{"formula": "Pb2SnHgS4", "sg": "P2/m", "xc": "MS2", "density of states within about 0.2 eV of the Fermi energy [states/eV per atom]": 0.096}
{"formula": "Ag3Al5", "sg": "Pmmm", "xc": "AM05", "density of states within about 0.2 eV of the Fermi energy [states/eV per atom]": 0.352}
{"formula": "BaNi3", "sg": "R-3m", "case": "ε_biax = -3% in the (0001) plane", "xc": "DFT-r2SCAN", "density of states within about 0.2 eV of the Fermi energy [states/eV per atom]": 0.794, "average band velocity magnitude at E_F [10⁵ m/s]": 3.179, "strain energy per atom [meV per atom]": 29.10, "mean in-plane stress (negative in compression) [GPa]": -8.323}
{"formula": "Nb2PtLi3", "sg": "Pmm2", "case": "fixed Nb2PtPd3 cell", "xc": "SCAN", "density of states within about 0.2 eV of the Fermi energy [states/eV per atom]": 0.604}
{"formula": "BaZrPd2Sb2", "sg": "P-3m1", "case": "-3% biaxial strain in the (0001) plane", "xc": "SCAN", "density of states within about 0.2 eV of the Fermi energy [states/eV per atom]": 0.468}
{"formula": "Pd4Cd3Ag2", "sg": "Immm", "xc": "DFT-PBEsol", "density of states within about 0.2 eV of the Fermi energy [states/eV per atom]": 0.326}
{"formula": "LaZrPd6", "sg": "P4/mmm", "case": "+1.5% uniaxial strain along [100]", "xc": "AM05", "density of states within about 0.2 eV of the Fermi energy [states/eV per atom]": 0.191}
{"formula": "Ir3PtCu", "sg": "R3m", "case": "P = 2.5 GPa", "xc": "DFT-r2SCAN", "density of states within about 0.2 eV of the Fermi energy [states/eV per atom]": 1.072}
{"formula": "Rb3RhO4", "sg": "I4/mmm", "case": "-3% strain applied along the [100] axis", "xc": "DFT-PBEsol", "density of states within about 0.2 eV of the Fermi energy [states/eV per atom]": 0.538, "spin polarization P close to the Fermi level [%]": 98.89, "largest atomic spin magnetic moment [μB]": 0.902, "strain energy per atom [meV per atom]": 3.868, "axial stress under uniaxial loading (tensile positive) [GPa]": -2.075}
{"formula": "Ag9Cu", "sg": "P4/m", "case": "(100) in-plane biaxial strain of +3%, no out-of-plane cell relaxation", "xc": "N12", "density of states within about 0.2 eV of the Fermi energy [states/eV per atom]": 0.290}
{"formula": "ZrW2TiC4", "sg": "C2/m", "xc": "BLYP", "density of states within about 0.2 eV of the Fermi energy [states/eV per atom]": 0.338}
{"formula": "Ag5Al2", "sg": "I4/mmm", "case": "P = 5 GPa", "xc": "HSE03", "density of states within about 0.2 eV of the Fermi energy [states/eV per atom]": 0.209}
{"formula": "MgAuB4", "sg": "P6/mmm", "xc": "mBEEF", "density of states within about 0.2 eV of the Fermi energy [states/eV per atom]": 0.268}
{"formula": "TaNbSi3C5", "sg": "P3m1", "case": "-1% strain applied along the [1-100] axis", "xc": "BEEF-vdW", "density of states within about 0.2 eV of the Fermi energy [states/eV per atom]": 0.367, "strain energy per atom [meV per atom]": 1.358, "axial stress under uniaxial loading (tensile positive) [GPa]": -3.459}
{"formula": "HfNb9", "sg": "P4/mmm", "xc": "TPSS", "density of states within about 0.2 eV of the Fermi energy [states/eV per atom]": 1.571}
{"formula": "Ag4Mg5Tl", "sg": "P4/mmm", "xc": "vdW-DF-cx", "density of states within about 0.2 eV of the Fermi energy [states/eV per atom]": 0.281}
{"formula": "Sr2InBi5", "sg": "Cmmm", "xc": "r²SCAN+SOC", "density of states within about 0.2 eV of the Fermi energy [states/eV per atom]": 0.559, "energy per atom referenced to the I4/mmm structure [meV per atom]": -8.76}
{"formula": "zirconium monotelluride (ZrTe)", "sg": "P63/mmc", "case": "fixed TiTe cell", "xc": "DFT (LDA)", "density of states within about 0.2 eV of the Fermi energy [states/eV per atom]": 0.372, "average band velocity magnitude at E_F [10⁵ m/s]": 3.501}
{"formula": "face-centered cubic elemental silver", "xc": "WC", "density of states within about 0.2 eV of the Fermi energy [states/eV per atom]": 0.262, "average band velocity magnitude at E_F [10⁵ m/s]": 14.19}
{"formula": "Ni4AgSn2Sb", "sg": "I4/mmm", "case": "fixed Ni4InSn2Sb cell", "xc": "r²SCAN+rVV10", "density of states within about 0.2 eV of the Fermi energy [states/eV per atom]": 0.658}
{"formula": "ScAgCuAl", "sg": "F-43m", "xc": "SCAN", "density of states within about 0.2 eV of the Fermi energy [states/eV per atom]": 0.380, "average band velocity magnitude at E_F [10⁵ m/s]": 6.135}
{"formula": "TaAg3", "sg": "P-6m2", "xc": "DFT-PBEsol", "density of states within about 0.2 eV of the Fermi energy [states/eV per atom]": 0.500, "average band velocity magnitude at E_F [10⁵ m/s]": 5.965, "Voigt–Reuss–Hill shear modulus [GPa]": 42.11, "modulus of elasticity (Hill average) [GPa]": 115.0, "elastic stiffness constant C11 [GPa]": 215.6, "elastic stiffness constant C12 [GPa]": 142.0}
{"formula": "Hf4MnFe3", "sg": "P4/mmm", "case": "at 8 GPa", "xc": "revTPSS", "density of states within about 0.2 eV of the Fermi energy [states/eV per atom]": 0.482, "spin polarization P close to the Fermi level [%]": -24.75, "largest atomic spin magnetic moment [μB]": 0.279}
{"formula": "SnCd2S2Se", "sg": "I4mm", "case": "ε_biax = +1.5% in the (110) plane", "xc": "DFT (LDA)", "density of states within about 0.2 eV of the Fermi energy [states/eV per atom]": 0.180}